Simulation summary

Q: What does r2SCAN give for Ag3Sc3HfS8 (#12)?
A: The electron band mass is 0.97 m_0.

Q: What does r²SCAN+rVV10 give for FrNpS2 (#194)?
A: The electron band mass is 0.49 m_0.

Task: estimate the r2SCAN result for SrReN3 (#15).
Answer: electron band mass 2.60 m_0

Q: What does r2SCAN give for Ba(ClO3)2·H2O (#15)?
A: The electron band mass is 2.60 m_0.

Q: What does r²SCAN+rVV10 give for Bi2Te2Se (P21/m)?
A: The electron band mass is 0.17 m_0.

Q: What does r²SCAN+U give for MgFe4(PO4)4 (#6)?
A: The electron band mass is 41.00 m_0.

Q: What does r2SCAN give for Sr2Hf3O8 (#12)?
A: The electron band mass is 1.20 m_0.

Q: What does r²SCAN+U give for Li2CeCoO4 (#121)?
A: The electron band mass is 12.00 m_0.

Q: What does r²SCAN+rVV10 give for Ra2PI (#166)?
A: The electron band mass is 0.47 m_0.

Q: What does r²SCAN+U give for BaNi(SeO3)2 (#62)?
A: The electron band mass is 4.40 m_0.

Q: What does r²SCAN+rVV10 give for CsLi2Br3 (#71)?
A: The electron band mass is 0.38 m_0.

Task: estimate the r2SCAN result for CuInF6 (#148).
Answer: electron band mass 15.00 m_0